First-principles data

Calculations on monoclinic Au4H4SeS3 in No. 8 with PET-OMat-S+D3(BJ) (machine-learned potential) yield an isotropic shear modulus μ (Hill approximation) of 3.83 GPa, a VRH-averaged elastic modulus E of 10.87 GPa, a max. Γ phonon freq. (computed cell) of 2419 1/cm and an isotropic Poisson ratio (VRH) of 0.418.
With vdW-DF-C09, we obtain for rhombohedral Zr3Te2Se in No. 155 an isotropic shear modulus μ (Hill approximation) of 63.75 GPa, a VRH-averaged elastic modulus E of 159.9 GPa, a max. Γ phonon freq. (computed cell) of 237.5 1/cm, an isotropic Poisson ratio (VRH) of 0.254, a speed of sound (longitudinal, polycrystalline) of 5.097 km s⁻¹ and a polycrystalline shear wave velocity of 2.926 km s⁻¹.
With SevenNet-l3i5 (machine-learned potential), we obtain for cubic Rb2RuBr6 in No. 225 an isotropic shear modulus μ (Hill approximation) of 4.70 GPa, a VRH-averaged elastic modulus E of 12.32 GPa, an elastic constant C11 of 15.24 GPa, an elastic constant C12 of 8.65 GPa, an elastic constant C44 of 5.97 GPa and an isotropic Poisson ratio (VRH) of 0.311.
With PET-OMat-S (machine-learned potential), we obtain for La2Ni2GeSi in P-6m2 an isotropic shear modulus μ (Hill approximation) of 23.82 GPa, a VRH-averaged elastic modulus E of 65.40 GPa, an elastic constant C11 of 126.6 GPa, an elastic constant C12 of 92.62 GPa, an elastic constant C13 of 59.63 GPa and an elastic constant C33 of 106.7 GPa.
Calculations on tetragonal ScHf4Cu in No. 123 with PET-MAD-S 1.6 (machine-learned potential) yield an isotropic shear modulus μ (Hill approximation) of 37.04 GPa, a VRH-averaged elastic modulus E of 96.32 GPa, an elastic constant C11 of 138.6 GPa, an elastic constant C12 of 27.63 GPa, an elastic constant C13 of 70.75 GPa and an elastic constant C33 of 109.7 GPa.
With MACE-MPA-0 (machine-learned potential), we obtain for Ti2V2Ir in I4/mmm an isotropic shear modulus μ (Hill approximation) of 66.25 GPa, a VRH-averaged elastic modulus E of 177.3 GPa, an elastic constant C11 of 255.1 GPa, an elastic constant C12 of 111.9 GPa, an elastic constant C13 of 141.9 GPa and an elastic constant C33 of 387.4 GPa.
With MACE-MPA-0 (machine-learned potential), we obtain for ZrSi3CGe3 in Pmm2 an isotropic shear modulus μ (Hill approximation) of 19.87 GPa, a VRH-averaged elastic modulus E of 54.79 GPa, an isotropic Poisson ratio (VRH) of 0.379, a speed of sound (longitudinal, polycrystalline) of 4.887 km s⁻¹, a polycrystalline shear wave velocity of 2.159 km s⁻¹ and a Debye temperature from elastic wave velocities of 268.4 K.
Calculations on triclinic BeZnSn2Sb3P in No. 1 with PET-OMat-S (machine-learned potential) yield an isotropic shear modulus μ (Hill approximation) of 27.91 GPa, a VRH-averaged elastic modulus E of 70.04 GPa, an isotropic Poisson ratio (VRH) of 0.255, a speed of sound (longitudinal, polycrystalline) of 4.029 km s⁻¹, a polycrystalline shear wave velocity of 2.311 km s⁻¹ and a Debye temperature from elastic wave velocities of 251.3 K.
With GFN1-xTB (tight binding), we obtain for Co4SnSi7 in P-43m an isotropic shear modulus μ (Hill approximation) of 47.22 GPa, a VRH-averaged elastic modulus E of 130.2 GPa, a max. Γ phonon freq. (computed cell) of 413.9 1/cm, an isotropic Poisson ratio (VRH) of 0.378, a speed of sound (longitudinal, polycrystalline) of 6.642 km s⁻¹ and a polycrystalline shear wave velocity of 2.937 km s⁻¹.
With SevenNet-0 (machine-learned potential), we obtain for hexagonal BaCdOSe in No. 186 an isotropic shear modulus μ (Hill approximation) of 17.52 GPa, a VRH-averaged elastic modulus E of 46.86 GPa, an elastic constant C11 of 76.84 GPa, an elastic constant C12 of 39.95 GPa, an elastic constant C13 of 35.55 GPa and an elastic constant C33 of 60.51 GPa.
With MACE-MPA-0 (machine-learned potential), we obtain for Ta2Mo3 in Fmmm an isotropic shear modulus μ (Hill approximation) of 93.01 GPa, a VRH-averaged elastic modulus E of 251.3 GPa, an isotropic Poisson ratio (VRH) of 0.351, a speed of sound (longitudinal, polycrystalline) of 5.604 km s⁻¹, a polycrystalline shear wave velocity of 2.684 km s⁻¹ and a Debye temperature from elastic wave velocities of 351.4 K.
Calculations on cubic Be2Zn in No. 227 with PET-OMat-S (machine-learned potential) yield an isotropic shear modulus μ (Hill approximation) of 79.36 GPa, a VRH-averaged elastic modulus E of 190.8 GPa, an elastic constant C11 of 217.4 GPa, an elastic constant C12 of 51.47 GPa, an elastic constant C44 of 77.05 GPa and an isotropic Poisson ratio (VRH) of 0.202.